Relaxed structures from a DFT study of cyclo[C(CH2)CHCHCHCH] adsorbed on Rh(100)

They can include metastable forms and reference structures, such as a clean host or a free molecule. Learned potentials proposed many of the starting structures, and made any amorphous part.

A slab (C6H6Rh80), relaxed in rev-vdW-DF2 with the first 48 atoms held:
92
Lattice="10.7803 0 0 0 10.7803 0 0 0 22.5" pbc="T T F"
Rh 0 0 6
Rh 2.695 0 6
Rh 5.39 0 6
Rh 8.085 0 6
Rh 0 2.695 6
Rh 2.695 2.695 6
Rh 5.39 2.695 6
Rh 8.085 2.695 6
Rh 0 5.39 6
Rh 2.695 5.39 6
Rh 5.39 5.39 6
Rh 8.085 5.39 6
Rh 0 8.085 6
Rh 2.695 8.085 6
Rh 5.39 8.085 6
Rh 8.085 8.085 6
Rh 1.347 1.347 7.906
Rh 4.043 1.347 7.906
Rh 6.738 1.347 7.906
Rh 9.433 1.347 7.906
Rh 1.347 4.043 7.906
Rh 4.043 4.043 7.906
Rh 6.738 4.043 7.906
Rh 9.433 4.043 7.906
Rh 1.347 6.738 7.906
Rh 4.043 6.738 7.906
Rh 6.738 6.738 7.906
Rh 9.433 6.738 7.906
Rh 1.347 9.433 7.906
Rh 4.043 9.433 7.906
Rh 6.738 9.433 7.906
Rh 9.433 9.433 7.906
Rh 0 0 9.811
Rh 2.695 0 9.811
Rh 5.39 0 9.811
Rh 8.085 0 9.811
Rh 0 2.695 9.811
Rh 2.695 2.695 9.811
Rh 5.39 2.695 9.811
Rh 8.085 2.695 9.811
Rh 0 5.39 9.811
Rh 2.695 5.39 9.811
Rh 5.39 5.39 9.811
Rh 8.085 5.39 9.811
Rh 0 8.085 9.811
Rh 2.695 8.085 9.811
Rh 5.39 8.085 9.811
Rh 8.085 8.085 9.811
Rh 4.04 1.35 11.722
Rh 6.734 1.349 11.724
Rh 9.431 1.346 11.729
Rh 1.348 1.35 11.728
Rh 4.04 4.043 11.728
Rh 6.738 4.043 11.733
Rh 9.433 4.048 11.744
Rh 1.338 4.052 11.74
Rh 1.343 6.738 11.744
Rh 4.044 6.74 11.729
Rh 6.747 6.74 11.748
Rh 9.434 6.736 11.746
Rh 1.347 9.432 11.733
Rh 4.041 9.437 11.724
Rh 6.741 9.43 11.733
Rh 9.431 9.423 11.748
Rh 0.003 0.004 13.549
Rh 5.383 0.007 13.549
Rh 8.078 0.023 13.543
Rh 0.001 2.669 13.546
Rh 8.077 2.686 13.548
Rh 2.722 5.389 13.546
Rh 5.386 5.387 13.549
Rh 2.704 8.093 13.548
Rh 5.368 8.093 13.543
Rh 2.693 0.001 13.553
Rh 2.697 2.693 13.554
Rh 5.389 2.698 13.553
Rh 8.092 5.391 13.611
Rh 10.779 8.078 13.611
Rh 0.038 5.353 13.684
Rh 8.052 8.119 13.685
C 8.602 5.868 15.619
C 8.84 7.329 15.627
C 10.301 7.566 15.619
C 9.921 5.235 15.716
C 0.154 6.249 15.715
C 7.842 8.327 15.802
H 10.061 4.221 16.09
H 1.168 6.109 16.091
H 6.845 8.021 16.131
H 8.149 9.324 16.131
H 7.739 5.46 16.159
H 10.71 8.43 16.159

A slab (C6H6Rh80), relaxed in rev-vdW-DF2 with the first 48 atoms held:
92
Lattice="10.7803 0 0 0 10.7803 0 0 0 22.5" pbc="T T F"
Rh 0 0 6
Rh 2.695 0 6
Rh 5.39 0 6
Rh 8.085 0 6
Rh 0 2.695 6
Rh 2.695 2.695 6
Rh 5.39 2.695 6
Rh 8.085 2.695 6
Rh 0 5.39 6
Rh 2.695 5.39 6
Rh 5.39 5.39 6
Rh 8.085 5.39 6
Rh 0 8.085 6
Rh 2.695 8.085 6
Rh 5.39 8.085 6
Rh 8.085 8.085 6
Rh 1.347 1.347 7.906
Rh 4.043 1.347 7.906
Rh 6.738 1.347 7.906
Rh 9.433 1.347 7.906
Rh 1.347 4.043 7.906
Rh 4.043 4.043 7.906
Rh 6.738 4.043 7.906
Rh 9.433 4.043 7.906
Rh 1.347 6.738 7.906
Rh 4.043 6.738 7.906
Rh 6.738 6.738 7.906
Rh 9.433 6.738 7.906
Rh 1.347 9.433 7.906
Rh 4.043 9.433 7.906
Rh 6.738 9.433 7.906
Rh 9.433 9.433 7.906
Rh 0 0 9.811
Rh 2.695 0 9.811
Rh 5.39 0 9.811
Rh 8.085 0 9.811
Rh 0 2.695 9.811
Rh 2.695 2.695 9.811
Rh 5.39 2.695 9.811
Rh 8.085 2.695 9.811
Rh 0 5.39 9.811
Rh 2.695 5.39 9.811
Rh 5.39 5.39 9.811
Rh 8.085 5.39 9.811
Rh 0 8.085 9.811
Rh 2.695 8.085 9.811
Rh 5.39 8.085 9.811
Rh 8.085 8.085 9.811
Rh 1.343 1.347 11.743
Rh 4.045 1.35 11.729
Rh 6.747 1.35 11.748
Rh 9.434 1.346 11.746
Rh 1.347 4.042 11.733
Rh 4.042 4.047 11.724
Rh 6.741 4.039 11.734
Rh 9.431 4.033 11.748
Rh 1.348 6.74 11.728
Rh 4.04 6.74 11.722
Rh 6.734 6.739 11.724
Rh 9.431 6.736 11.729
Rh 1.338 9.442 11.74
Rh 4.04 9.433 11.727
Rh 6.738 9.434 11.733
Rh 9.433 9.437 11.743
Rh 2.705 2.703 13.548
Rh 5.368 2.703 13.543
Rh 0.003 5.394 13.549
Rh 5.383 5.397 13.549
Rh 8.078 5.413 13.543
Rh 0.002 8.059 13.546
Rh 8.077 8.076 13.548
Rh 2.722 10.779 13.546
Rh 5.386 10.777 13.549
Rh 8.093 0.001 13.611
Rh -0.001 2.688 13.611
Rh 2.693 5.391 13.553
Rh 2.697 8.084 13.554
Rh 5.389 8.088 13.553
Rh 8.052 2.729 13.687
Rh 0.038 10.743 13.683
C 8.606 0.477 15.618
C 8.841 1.939 15.625
C 10.302 2.178 15.618
C 0.157 0.861 15.714
C 9.925 10.626 15.714
C 7.841 2.934 15.805
H 1.171 0.722 16.089
H 6.845 2.624 16.135
H 8.146 3.931 16.137
H 10.066 9.612 16.09
H 7.743 0.068 16.159
H 10.71 3.042 16.158

A slab (C6H6Rh80), relaxed in rev-vdW-DF2 with the first 48 atoms held:
92
Lattice="10.7803 0 0 0 10.7803 0 0 0 22.5" pbc="T T F"
Rh 0 0 6
Rh 2.695 0 6
Rh 5.39 0 6
Rh 8.085 0 6
Rh 0 2.695 6
Rh 2.695 2.695 6
Rh 5.39 2.695 6
Rh 8.085 2.695 6
Rh 0 5.39 6
Rh 2.695 5.39 6
Rh 5.39 5.39 6
Rh 8.085 5.39 6
Rh 0 8.085 6
Rh 2.695 8.085 6
Rh 5.39 8.085 6
Rh 8.085 8.085 6
Rh 1.347 1.347 7.906
Rh 4.043 1.347 7.906
Rh 6.738 1.347 7.906
Rh 9.433 1.347 7.906
Rh 1.347 4.043 7.906
Rh 4.043 4.043 7.906
Rh 6.738 4.043 7.906
Rh 9.433 4.043 7.906
Rh 1.347 6.738 7.906
Rh 4.043 6.738 7.906
Rh 6.738 6.738 7.906
Rh 9.433 6.738 7.906
Rh 1.347 9.433 7.906
Rh 4.043 9.433 7.906
Rh 6.738 9.433 7.906
Rh 9.433 9.433 7.906
Rh 0 0 9.811
Rh 2.695 0 9.811
Rh 5.39 0 9.811
Rh 8.085 0 9.811
Rh 0 2.695 9.811
Rh 2.695 2.695 9.811
Rh 5.39 2.695 9.811
Rh 8.085 2.695 9.811
Rh 0 5.39 9.811
Rh 2.695 5.39 9.811
Rh 5.39 5.39 9.811
Rh 8.085 5.39 9.811
Rh 0 8.085 9.811
Rh 2.695 8.085 9.811
Rh 5.39 8.085 9.811
Rh 8.085 8.085 9.811
Rh 1.357 1.345 11.73
Rh 9.425 1.348 11.717
Rh 1.35 4.038 11.737
Rh 6.729 4.041 11.742
Rh 9.422 4.046 11.729
Rh 1.352 6.734 11.725
Rh 4.043 6.729 11.73
Rh 6.734 6.741 11.73
Rh 9.427 6.74 11.724
Rh 1.356 9.422 11.721
Rh 4.051 9.433 11.729
Rh 6.745 9.439 11.744
Rh 9.425 9.429 11.73
Rh 4.039 1.355 11.754
Rh 6.74 1.351 11.757
Rh 4.031 4.032 11.754
Rh 10.778 5.425 13.535
Rh 0.005 8.077 13.543
Rh 2.715 10.749 13.544
Rh 0.01 10.764 13.549
Rh 8.138 0.023 13.647
Rh 5.375 2.698 13.572
Rh 8.092 2.692 13.617
Rh 10.776 2.745 13.586
Rh 2.692 5.386 13.563
Rh 5.388 5.388 13.558
Rh 8.077 5.405 13.551
Rh 2.696 8.075 13.551
Rh 5.39 8.085 13.556
Rh 8.085 8.08 13.558
Rh 5.395 10.773 13.561
Rh 2.645 2.648 13.685
C 10.481 0.505 15.556
C 9.007 0.658 15.573
C 0.302 1.859 15.579
C 8.711 2.106 15.611
C 1.73 2.188 15.635
C 9.992 2.814 15.634
H 2.365 1.359 15.984
H 10.094 3.836 16.003
H 0.179 10.463 16.103
H 7.846 2.476 16.172
H 1.949 3.133 16.152
H 8.4 10.742 16.167
